Calculated properties

* gaseous CoCp(CO)(py), name: carbonyl(cyclopentadienyl)(pyridine)cobalt: G0W0@ωB97X-D3(BJ)//ωB97X-D3(BJ) (remark: not checked against measurements; a ground state's spin is unsure) binding energy of the occupied level numbered 1 from the HOMO, degenerate sets counted once 6.2 eV, binding energy of the occupied level numbered 2 from the HOMO, degenerate sets counted once 6.5 eV, binding energy of the occupied level numbered 3 from the HOMO, degenerate sets counted once 6.6 eV, binding energy of the occupied level numbered 4 from the HOMO, degenerate sets counted once 7.1 eV, binding energy of the occupied level numbered 5 from the HOMO, degenerate sets counted once 7.4 eV, binding energy of the occupied level numbered 6 from the HOMO, degenerate sets counted once 7.9 eV
* CdTe, Si at an interstitial site: HSE (remark: the guest may have taken a host atom's site) nearest-neighbour distance dNN of Si (neighbour: Te), charge +4 2.54 angstrom
* SiGe (F-43m) with Be on 1.56% of the Ge sites (3.7×10²⁰ cm⁻³), ordered alloy, periodic array of neutral dopants, at the undoped r2SCAN lattice, no spin-orbit coupling: TASK on r2SCAN geometries (remark: the same calculation in HSE06 missed its lab check) calculated change in the gap between the host-like VBM and CBM on doping -0.080 eV
* Br/Al(111) at a coverage of 3.6 atoms/nm², recoil ejection of AlBr from the surface, AlBr recoiling as a unit along the outward normal, bound to the surface by 6 Al–Al bonds, its Al initially 2.35 Å below the uppermost atom, 0.83 nm² supercell at 0 K: PBEsol on r2SCAN geometries (remark: the same calculation in r2SCAN missed its lab check on differences between elements' cohesive energies) energy required to fully detach neutral AlBr without re-optimisation of either fragment 2.59 eV
* m-phase ZrO2(010) film between TiN(001) contacts with 5.5 added oxygen atoms per square nanometer, N atom (bonded to 6 Ti at 2.09 to 2.14 Å; 3.1 Å from the defect's centre; 4.3 Å into the electrode from the electrode's outer plane) at an N vacancy (4.3 Å into the electrode from the electrode's outer plane) in a stack: PBEsol ΔSCF on r2SCAN geometries (remark: atoms' shifts narrowly missed their lab check; one small model of the interface) N 1s core-level shift relative to the same atom in the defect-free structure 0.13 eV, contribution of initial-state effects to the nitrogen 1s XPS shift compared with the same atom without the defect 0.09 eV, final-state contribution to the N 1s core-level shift relative to the same atom without the defect 0.04 eV
* gas-phase protolysis Pt(CH3)Cp(OH)2 + H2O → PtCp(OH)3 + CH4: PW6B95-D3(BJ)//ωB97X-D3(BJ) (remark: the same calculation in ωB97M-V missed its lab check on transition metals' reaction enthalpies) ΔH_rxn at 298 K 22.8 kJ/mol
* decomposition of SiH2Cl2* to SiHCl2* + H* over silicon-terminated TaSi2(10-12) with preadsorbed fluorine (15.7 atoms/nm²), 1.53 nm² surface supercell: r2SCAN+rVV10//rev-vdW-DF2 (remark: the same calculation in rev-vdW-DF2 missed its lab check on clean surfaces' barriers; the layer has a lower arrangement that the search missed; the surface itself rearranges; counts from the reactant's rearranged layer; the search may have missed a lower arrangement of the layer; may include a further rebuilding of the surface; it binds differently on the clean surface) change in transition-state energy from the clean surface, with both energies relative to the gas 2.27 eV
* alpha-Al2O3, Ga dopant on an Al site paired with a C dopant on an Al site, charge +3, spin 1, about C1 symmetry, nucleus: O with 4 Al at 1.89 to 2.05 Å, 4.49 Å from the atom with the most spin: DD-PBE0 on HSE06 geometries ¹⁷O A_iso -18.4 MHz, ¹⁷O dipolar hyperfine coupling T (A∥ = a_iso + 2T) -17.4 MHz, electric quadrupole interaction constant eQV_zz/h of O-17 -1.66 MHz, spin density integrated over the atom's Voronoi cell 0.200 electrons
* the reactant complex of the gas-phase ligand exchange Rh(EtCp)(cod) + AlH3 → RhH(cod) + AlH2(EtCp), singlet; cod: 1,5-cyclooctadiene: ωB97X-D3(BJ) separation of the aluminum and carbon atoms between which the reaction forms a bond 2.85 angstrom, MBO(Al–C) for the bond formed during the reaction 0.12
* amorphous Ga-Zn oxide (Ga:Zn = 1:1), O atom (neighbours Ga at 1.86 Å (which has 4 O), Ga at 1.86 Å (5 O), Zn at 2.21 Å (4 O), Zn at 2.27 Å (5 O); 2.61 Å from the defect) at an O vacancy (charge +2; the missing O was bonded to 2 Ga and 1 Zn; nearest metals Zn at 1.5 Å, Ga at 2.1 Å, Ga at 2.9 Å, Zn at 3.1 Å and Ga at 3.3 Å), 1 eV broadening, energy scale calibrated to ZnO's measured peak: r2SCAN with half a core hole (remark: not checked against measurements; a learned potential made the glass; includes a lasting rearrangement of the glass) peak absorption cross section at the oxygen K edge (1st peak out of 3) 1.36 Mb, σ_peak (O K-edge, 2nd of 3 peaks) 1.03 Mb, peak absorption cross section σ_peak at the oxygen K edge (3rd peak out of 3) 0.52 Mb
* wurtzite GaN [P63mc], Mg on Ga's site next to a vacancy of Ga, net spin 2 μB at charge +2 and 1 μB at charge +1: HSE (remark: the same atoms are lower as another defect; such energies were too low in their lab check) Eem for electron capture at q = +2 (vertical, if radiative) 2.11 eV, vertical excitation energy from the VBM to the defect level, initial charge state +2 1.10 eV
* In-Zn-O in the amorphous phase (In:Zn at. ratio 2:1), In atom (with a share of the trapped electrons; neighbours O at 2.13, 2.17, 2.19 and 2.33 Å; nearest metal In at 2.98 Å; 3.35 Å from the defect) at interstitial H (charge -1; as a hydroxyl; nearest metals In at 2.4 Å, In at 2.5 Å, Zn at 2.6 Å, In at 2.7 Å and In at 2.8 Å): LAK on r2SCAN geometries (remark: such values missed their lab check, which had only other elements; a learned potential made the glass; it may ionize in a larger cell; metals trap two of the electrons, and in HSE06 such forms are almost never as stable as charge +1; includes a lasting rearrangement of the glass) ¹¹⁵In C_Q -166 MHz, EFG tensor asymmetry 0.71
* amorphous mixed oxide of indium, gallium and zinc in the atomic proportions 1:4:1, O atom (bonded to 1 In and 2 Ga; 2.80 Å from the defect) at interstitial H (charge -1; as H on metal; nearest metals In at 1.8 Å, In at 3.0 Å, Ga at 3.1 Å, Ga at 3.2 Å and Ga at 3.2 Å): r²SCAN (remark: not checked against measurements; a learned potential made the glass; usually not the lowest form at this charge; includes a lasting rearrangement of the glass; without the cell's charged background, about 0.2 eV higher per unit of positive charge; with the core hole its sign may differ) initial-state chemical shift of the O 1s binding energy from its mean in the defect-free film -0.32 eV, initial-state ΔBE(O 1s) vs. the same atom without the defect -0.03 eV
* dissociation of adsorbed RuF2 into adsorbed RuF and F on the Al/Ru-terminated RuAl(110) surface: harmonic transition-state theory on RPBE//rev-vdW-DF2 log10 k_fwd (s⁻¹) at 200 °C 7.6, log10 k_fwd (s⁻¹) at 300 °C 8.6, log10 k_fwd (s⁻¹) at 400 °C 9.4, log10(k_rev/s⁻¹) at 300 °C, per site at unit coverages 5.1
* In-Ga-O in the amorphous phase (In:Ga at. ratio 1:5), O atom (bonded to 3 Ga; 2.58 Å from the defect) at an O vacancy holding two H (charge 0; as two H on metals; the missing O was bonded to 3 Ga; nearest metals Ga at 1.9 Å, Ga at 2.0 Å, Ga at 2.1 Å, Ga at 3.7 Å and Ga at 3.9 Å): HSE06 on r2SCAN geometries (remark: such values missed their lab check; a learned potential made the glass; the sign means little, as η is near 1) oxygen-17 quadrupolar coupling C_Q 4.13 MHz
* rock-salt GaN co-doped with 4.17 at.% Li and 4.17 at.% P (cation basis), σ = 0, single SQS configuration, Ga44Li2P2N48: r2SCAN+rVV10 (remark: not checked against measurements) a 4.212 angstrom
* H-terminated Si(100)-(2×1) (one H per dimer atom), band of the C-C stretch of CH3 bonded to C (mixed with the rock of CH3 bonded to C; skeletal bend at C bonded to three C and N; the highest in wavenumber of 3 such; 4 modes per cell) at the reacting site after the step Si-H* + Mo(NtBu)2(NMe2)2 → Si-Mo(NtBu)2(NMe2)* + HNMe2, 1.2 nm² supercell: r2SCAN+rVV10 (remark: the product may have lower forms) ⟨d⟩ of the stretching bonds 1.532 angstrom, Cartesian interatomic force constant along the bond 16.0 eV/Å², assigned motion's contribution to the vibrational band 52 %
* non-crystalline ZrSiO4, reaction Si-O + H2 → Si-H + H-O of one molecule with one Si-O bond, attack on Si with 4 O ligands, at one bond of length 1.59 Å selected for a low TS, leaving O attached to 1 Si and 1 Zr at 126° relative to the bond: r2SCAN on r2SCAN+rVV10 geometries (remark: the same calculation in r2SCAN+rVV10 missed its lab check on reaction energies; a learned potential made the glass; other bonds change too; the search is unsure in glasses with a metal; the attacked bond doesn't fully break) overall reaction energy from the free gas molecule and guest-free glass to the product (negative if downhill) 1.22 eV
* AlCu [C2/m, monoclinic], vacant Al site paired with N at an interstitial site, V_Al on Wyckoff 4i with nearest neighbor Cu at 2.43 Å, β = 125°: LAK + defect scattering theory (remark: not checked against measurements; less reliable, as a host atom has left its site; probably only metastable against splitting into two defects) average residual resistivity per at.% over crystal directions, dilute limit 25.1 μΩ cm per at.%
* amorphous In-Ga-Zn oxide (In:Ga:Zn = 2:3:1), O atom (neighbours Ga at 1.83 Å (which has 4 O), Zn at 1.92 Å (4 O), In at 2.09 Å (6 O)), defect-free, quenched sample 7, 1 eV broadening, energy scale calibrated to ZnO's measured peak: r2SCAN with half a core hole (remark: such values missed their lab check; a learned potential made the glass) rising-edge energy at 0.25 Mb in the O K-edge absorption spectrum 532.12 eV, O K-edge XAS centroid (528–548 eV) 538.88 eV, energy position E_max of the only O K-edge XAS maximum 537.1 eV
* aminated monoclinic HfO2(001), with 3.8 bridging NH2 and 3.8 bridging OH per nm², after adding 3.8 HF per nm², one impact of a neutral 25 eV Ar atom, incident along the surface normal, on a trajectory passing 0.12 Å from the F atom 0.3 Å above the top and 1.94 Å from the Hf atom 0.8 Å below the top, substrate at 0 K: r2SCAN molecular dynamics (remark: not checked against measurements; one trajectory, not a mean) final count N_broken of broken slab bonds 0.00
* wurtzite AlN [P63mc], Ga on Al's site next to S on N's site, charge 0, spin 1/2, about Cs symmetry: HSE combined contribution of all aluminum atoms to the net spin magnetisation 0.28 electrons, combined contribution of all gallium atoms to the net spin magnetisation 0.30 electrons, combined contribution of all nitrogen atoms to the net spin magnetisation 0.43 electrons, combined contribution of all sulfur atoms to the net spin magnetisation 0.00 electrons
* gas-phase formation of SiF3N(CH3)2 and HF from SiF4 and HN(CH3)2 by protonolysis: transition-state theory with Eckart tunneling on ωB97M-V//ωB97X-D3(BJ) (remark: this method missed its lab check on rates) log10 of the high-pressure-limit rate constant (cm³ molecule⁻¹ s⁻¹) at 100 °C -25.9, log10 of the high-pressure-limit rate constant (cm³ molecule⁻¹ s⁻¹) at 200 °C -23.4, log10 of the high-pressure-limit rate constant (cm³ molecule⁻¹ s⁻¹) at 300 °C -21.7, log10 of the high-pressure-limit rate constant (cm³ molecule⁻¹ s⁻¹) at 400 °C -20.5
* an O vacancy with added NH near the interface of monoclinic HfO2(001) on amorphous SiO2, 0.7 Å into the monoclinic HfO2 from interface 1: TASK (remark: one site in one model; a metastable level in HSE06; the same calculation in HSE06 missed its lab check) height of the +2/+1 charge-state transition level above the valence band maximum of monoclinic HfO2 1.50 eV, height of the +1/0 charge-state transition level above the valence band maximum of monoclinic HfO2 1.48 eV, height of the 0/-1 charge-state transition level above the valence band maximum of monoclinic HfO2 4.49 eV
* V_O in amorphous In-W-Zn-O (In:W:Zn = 3:1:2 at. ratio), 24 electron-trapping sites sampled, Fermi level at the CBM: r²SCAN (remark: a learned potential made the glass; not checked against measurements; single trapped electrons weren't searched, and may be lower in hybrids) fraction of sites for which q = 0 is the stable charge state 50 %, fraction of sites for which q = +2 is the stable charge state 50 %
* monoclinic Ga2O3, vacant Ga site paired with a Ca dopant on a Ga site, charge -1, spin 1/2, on the Ga site with 4 O at a mean 1.84 Å and the Ga site with 6 O at a mean 2.00 Å, about C1 symmetry, nucleus: Ga with 4 O at 1.83 to 1.85 Å, 3.96 Å from the atom with the most spin: HSE ⁶⁹Ga quadrupolar coupling constant CQ 16.7 MHz, asymmetry parameter of the electric-field-gradient (EFG) tensor 0.55, spin density integrated over the atom's Voronoi cell 0.001 electrons, atomic p spin population ρp (PAW sphere) 0.001 electrons
* cleavage of the Si–H bond in the silicon cluster model SiH(SiH3)2–H by HF in aqueous solution, 2 additional explicit water molecules, 1 M etchant, direct pathway without an adduct, not the lowest path found: DLPNO-CCSD(T)/CBS//B3LYP-D4 plus ωB97M-V/SMD solvation (remark: this method missed its lab check) activation free energy at 25 °C (largest rise from the reactants or any earlier minimum) 142.2 kJ/mol
* bare Ni(111) substrate, ordered monolayer of the thiol C11H25NS (R-SH → RS* + ½ H2, R = 11-aminoundecyl), molecular coverage 4.81 nm⁻², 1 per periodic cell: r2SCAN+rVV10 on rev-vdW-DF2 geometries (remark: not checked against measurements; uncertain by about 0.2 μB) coating-induced spin moment change of the ferromagnetic slab -0.6 μB per molecule
* InP, Ga dopant on a P site, charge state 0, S = 1, approximately C_3v symmetry: DD-PBE0 on HSE06 geometries (remark: the ground state is unsure) combined contribution of all gallium atoms to the net spin magnetisation 0.59 electrons, combined contribution of all indium atoms to the net spin magnetisation 0.63 electrons, combined contribution of all phosphorus atoms to the net spin magnetisation 0.79 electrons
* HfAl3 [I4/mmm, tetragonal], unsupported 0.23-nm-thick nanosheet with (112) faces, made, D0₂₂ (tI8) structure, 1 atomic layer: RPBE on rescaled r2SCAN geometries (remark: not checked against measurements; the relaxation wasn't fully converged) energy ΔE above the bulk crystalline phase (T = 0 K) 1.358 eV/atom, excess energy normalized by the nominal surface area at 0 K 1.46 J/m²
* C-type Y2O3, W_i migration, path: the lowest for long-range travel, charge +2: HSE (remark: not checked against measurements) diffusion energy barrier 2.66 eV, volume of migration, defined as +∂Em/∂p 5.4 Å³
* zincblende Si0.5Ge0.5 [F-43m, cubic], vacant Si site paired with a B dopant on a Si site, ordered compound, not a random alloy, M_tot(q = 0) = 1 μB, M_tot(q = -1) = 2 μB: HSE (remark: the spin is unsure) acceptor level (0/−1) above Ev 0.40 eV, acceptor level (0/−1) below Ec 0.70 eV